Cd3GaN (#221) (on the lattice of Zn3GaN) was studied in AM05, where its calculated E_g equals 0.00 eV.
Within PBE, ordered Ta0.4Nb0.6N (#187) (-2.25% biaxial strain in the (0001) plane, other dimensions held) is found to have an average nearest-neighbor distance of 2.204 Å, a shortest Nb–neighbor distance in the first coordination shell of 2.206 Å and a maximum first-shell Nb–neighbour separation r_max of 2.213 Å.